Simulation summary

a-B54C46 (mass density 1.868 g cm⁻³) by r²SCAN+rVV10 (remark: a learned potential made the glass; this method failed its lab check; its conductivities tend to be low) → AF thermal conductivity at 300 K 1.42 W m⁻¹ K⁻¹, thermal diffusivity coefficient at 300 K 0.742 mm²/s
amorphous Ti72Si28 oxide by r²SCAN+rVV10 (remark: a learned potential made the glass; this method failed its lab check; its conductivities tend to be low) → AF thermal conductivity at 300 K 1.03 W m⁻¹ K⁻¹, thermal diffusivity coefficient at 300 K 0.448 mm²/s
amorphous Zr77Nb23 oxide by r²SCAN+rVV10 (remark: a learned potential made the glass; this method failed its lab check; its conductivities tend to be low) → AF thermal conductivity at 300 K 1.01 W m⁻¹ K⁻¹, thermal diffusivity coefficient at 300 K 0.408 mm²/s
a-B8C86H6 (at.%, mass density 3.199 g cm⁻³) by r²SCAN+rVV10 (remark: a learned potential made the glass; the glass is under strong stress; this method failed its lab check; its conductivities tend to be low) → AF thermal conductivity at 300 K 2.30 W m⁻¹ K⁻¹, thermal diffusivity coefficient at 300 K 1.12 mm²/s
a-Ti22Nb5.6Ga3Zr2.3O67.1 by r²SCAN+rVV10 (remark: a learned potential made the glass; this method failed its lab check; its conductivities tend to be low) → AF thermal conductivity at 300 K 1.08 W m⁻¹ K⁻¹, thermal diffusivity coefficient at 300 K 0.422 mm²/s
a-Si31As24Se45 by r²SCAN+rVV10 (remark: a learned potential made the glass; this method failed its lab check; its conductivities tend to be low) → AF thermal conductivity at 300 K 0.170 W m⁻¹ K⁻¹, thermal diffusivity coefficient at 300 K 0.132 mm²/s
a-(Al2O3)0.5(Sc2O3)0.5 by r²SCAN+rVV10 (remark: a learned potential made the glass; this method failed its lab check; its conductivities tend to be low) → AF thermal conductivity at 300 K 1.34 W m⁻¹ K⁻¹, thermal diffusivity coefficient at 300 K 0.533 mm²/s
a-Ge27Te38Se35 by r²SCAN+rVV10 (remark: a learned potential made the glass; this method failed its lab check; its conductivities tend to be low) → AF thermal conductivity at 300 K 0.127 W m⁻¹ K⁻¹, thermal diffusivity coefficient at 300 K 0.104 mm²/s
amorphous In52Zn36Sn12 oxide by r²SCAN+rVV10 (remark: a learned potential made the glass; this method failed its lab check; its conductivities tend to be low) → AF thermal conductivity at 300 K 0.796 W m⁻¹ K⁻¹, thermal diffusivity coefficient at 300 K 0.308 mm²/s
a-Al0.54Ba0.25Si0.16Sr0.05O1.187N0.162 by r²SCAN+rVV10 (remark: a learned potential made the glass; this method failed its lab check; its conductivities tend to be low) → AF thermal conductivity at 300 K 0.696 W m⁻¹ K⁻¹, thermal diffusivity coefficient at 300 K 0.366 mm²/s
a-(SnO2)0.663(MgO)0.301(Ga2O3)0.036 by r²SCAN+rVV10 (remark: a learned potential made the glass; this method failed its lab check; its conductivities tend to be low) → AF thermal conductivity at 300 K 0.854 W m⁻¹ K⁻¹, thermal diffusivity coefficient at 300 K 0.339 mm²/s
a-Sn15Se85 by r²SCAN+rVV10 (remark: a learned potential made the glass; this method failed its lab check; its conductivities tend to be low) → AF thermal conductivity at 300 K 0.128 W m⁻¹ K⁻¹, thermal diffusivity coefficient at 300 K 0.101 mm²/s
a-(Al2O3)0.726(TiO2)0.23(Ta2O5)0.044 by r²SCAN+rVV10 (remark: a learned potential made the glass; this method failed its lab check; its conductivities tend to be low) → AF thermal conductivity at 300 K 1.36 W m⁻¹ K⁻¹, thermal diffusivity coefficient at 300 K 0.540 mm²/s
amorphous Si70Al30 oxide by r²SCAN+rVV10 (remark: a learned potential made the glass; this method failed its lab check; its conductivities tend to be low) → AF thermal conductivity at 300 K 0.975 W m⁻¹ K⁻¹, thermal diffusivity coefficient at 300 K 0.540 mm²/s
a-(ZrO2)0.51(TiO2)0.49 by r²SCAN+rVV10 (remark: a learned potential made the glass; this method failed its lab check; its conductivities tend to be low) → AF thermal conductivity at 300 K 1.11 W m⁻¹ K⁻¹, thermal diffusivity coefficient at 300 K 0.425 mm²/s
a-Ge13Sb8Te79 by r²SCAN+rVV10 (remark: a learned potential made the glass; this method failed its lab check; its conductivities tend to be low) → AF thermal conductivity at 300 K 0.137 W m⁻¹ K⁻¹, thermal diffusivity coefficient at 300 K 0.120 mm²/s
a-B46C15N10H29 (at.%, mass density 1.851 g cm⁻³) by r²SCAN+rVV10 (remark: a learned potential made the glass; this method failed its lab check; its conductivities tend to be low) → AF thermal conductivity at 300 K 1.01 W m⁻¹ K⁻¹, thermal diffusivity coefficient at 300 K 0.481 mm²/s
amorphous Ga79Ge21 oxide by r²SCAN+rVV10 (remark: a learned potential made the glass; this method failed its lab check; its conductivities tend to be low) → AF thermal conductivity at 300 K 0.838 W m⁻¹ K⁻¹, thermal diffusivity coefficient at 300 K 0.340 mm²/s
amorphous HfTiO4 by r²SCAN+rVV10 (remark: a learned potential made the glass; this method failed its lab check; its conductivities tend to be low) → AF thermal conductivity at 300 K 0.904 W m⁻¹ K⁻¹, thermal diffusivity coefficient at 300 K 0.345 mm²/s
amorphous In65Zn18Ga11Si6 oxide by r²SCAN+rVV10 (remark: a learned potential made the glass; this method failed its lab check; its conductivities tend to be low) → AF thermal conductivity at 300 K 0.779 W m⁻¹ K⁻¹, thermal diffusivity coefficient at 300 K 0.307 mm²/s
a-Si0.52Al0.35Y0.13O1.392N0.246 by r²SCAN+rVV10 (remark: a learned potential made the glass; this method failed its lab check; its conductivities tend to be low) → AF thermal conductivity at 300 K 1.00 W m⁻¹ K⁻¹, thermal diffusivity coefficient at 300 K 0.478 mm²/s
a-(SiO2)0.795(Na2O)0.205 by r²SCAN+rVV10 (remark: a learned potential made the glass; this method failed its lab check; its conductivities tend to be low) → AF thermal conductivity at 300 K 0.809 W m⁻¹ K⁻¹, thermal diffusivity coefficient at 300 K 0.430 mm²/s
amorphous Sn36In28Zn18Zr18 oxide by r²SCAN+rVV10 (remark: a learned potential made the glass; this method failed its lab check; its conductivities tend to be low) → AF thermal conductivity at 300 K 0.853 W m⁻¹ K⁻¹, thermal diffusivity coefficient at 300 K 0.339 mm²/s
a-(SiO2)0.95(BaO)0.05 by r²SCAN+rVV10 (remark: a learned potential made the glass; this method failed its lab check; its conductivities tend to be low) → AF thermal conductivity at 300 K 0.912 W m⁻¹ K⁻¹, thermal diffusivity coefficient at 300 K 0.540 mm²/s
a-(La2O3)0.58(Nb2O5)0.42 by r²SCAN+rVV10 (remark: a learned potential made the glass; this method failed its lab check; its conductivities tend to be low) → AF thermal conductivity at 300 K 0.699 W m⁻¹ K⁻¹, thermal diffusivity coefficient at 300 K 0.321 mm²/s
a-(Al2O3)0.473(TiO2)0.45(La2O3)0.078 by r²SCAN+rVV10 (remark: a learned potential made the glass; this method failed its lab check; its conductivities tend to be low) → AF thermal conductivity at 300 K 1.21 W m⁻¹ K⁻¹, thermal diffusivity coefficient at 300 K 0.486 mm²/s
amorphous Si44Ca40Al16 oxide by r²SCAN+rVV10 (remark: a learned potential made the glass; this method failed its lab check; its conductivities tend to be low) → AF thermal conductivity at 300 K 0.846 W m⁻¹ K⁻¹, thermal diffusivity coefficient at 300 K 0.415 mm²/s
amorphous Sb39Se28S19Te14 by r²SCAN+rVV10 (remark: a learned potential made the glass; this method failed its lab check; its conductivities tend to be low) → AF thermal conductivity at 300 K 0.172 W m⁻¹ K⁻¹, thermal diffusivity coefficient at 300 K 0.133 mm²/s
a-(La2O3)0.325(TiO2)0.305(ZrO2)0.212(HfO2)0.159 by r²SCAN+rVV10 (remark: a learned potential made the glass; this method failed its lab check; its conductivities tend to be low) → AF thermal conductivity at 300 K 0.800 W m⁻¹ K⁻¹, thermal diffusivity coefficient at 300 K 0.347 mm²/s
amorphous Ge34Se30Te26S10 by r²SCAN+rVV10 (remark: a learned potential made the glass; this method failed its lab check; its conductivities tend to be low) → AF thermal conductivity at 300 K 0.143 W m⁻¹ K⁻¹, thermal diffusivity coefficient at 300 K 0.112 mm²/s
a-Ge27As23Se44S6 by r²SCAN+rVV10 (remark: a learned potential made the glass; this method failed its lab check; its conductivities tend to be low) → AF thermal conductivity at 300 K 0.157 W m⁻¹ K⁻¹, thermal diffusivity coefficient at 300 K 0.115 mm²/s
a-Ge34Te20Se46 by r²SCAN+rVV10 (remark: a learned potential made the glass; this method failed its lab check; its conductivities tend to be low) → AF thermal conductivity at 300 K 0.140 W m⁻¹ K⁻¹, thermal diffusivity coefficient at 300 K 0.111 mm²/s